Formula & Symmetry & System & Method & Remark & Result \\
\hline
monoclinic HfO2 & P21/c & Ca on Hf's site next to interstitial Li, in its lowest form at each charge & r2SCAN meta-GGA & not checked against measurements & P$_{min}$ (q = -1, E$_{F}$ at VBM), lowest principal value of the elastic dipole tensor P$_{ij}$ (P > 0 for expansion) 6.4 eV; middle eigenvalue of the elastic dipole tensor, charge state -1, E$_{F}$ at the valence band maximum (positive for lattice expansion) 9.3 eV; highest elastic dipole principal value for the defect with charge -1, Fermi level at the top of the valence band (expansion positive) 17.5 eV \\
α-Al$_{2}$O$_{3}$ & - & Ca substitutional on Al neighboring a Zn substitutional on Al (CaAl–ZnAl), most stable configuration of each charge state & DD-r2SCAN & not checked against measurements & lowest principal elastic dipole moment at charge 0 (positive sign: defect expands the lattice) 25.8 eV; middle principal value of the elastic dipole tensor P$_{ij}$ at q = 0 (positive = expands the crystal) 28.3 eV; largest principal value of the elastic dipole tensor in charge state 0 (positive for lattice expansion) 38.9 eV \\